Pd5Pt2Fe2 (C2/m); HSE06 hybrid DFT (remark: doubtful: it includes the strain energy of another functional's geometry); formation energy per atom -0.32 eV per atom
MnVZr2Ge2 (P-4m2); r2SCAN meta-GGA (remark: doubtful: it includes the strain energy of another functional's geometry); formation energy per atom -0.70 eV per atom
Y3Ca3AsP2S3 (Cm); PET-MAD-S 1.6 (machine-learned potential); formation energy per atom -2.09 eV per atom
Ga5As3Sb2 (I-4m2); DFT (PBEsol) (remark: doubtful: it includes the strain energy of another functional's geometry); formation energy per atom -0.22 eV per atom
SnPdBa (P2_13); r2SCAN meta-GGA (remark: doubtful: it includes the strain energy of another functional's geometry); formation energy per atom -0.81 eV per atom
NiWP2 (P63/mmc); HSE06 hybrid DFT (remark: doubtful: it includes the strain energy of another functional's geometry); formation energy per atom -0.53 eV per atom
lanthanum aluminium oxide (LaAlO3) (C2/c); DFT (PBEsol); formation energy per atom -3.29 eV per atom [expt.: LaAlO3 (perovskite, R-3c): formation enthalpy = -1801.6 kJ/mol (298 K)]
Rh4FeSi2 (R-3m); PET-OMat-S (machine-learned potential); formation energy per atom -0.59 eV per atom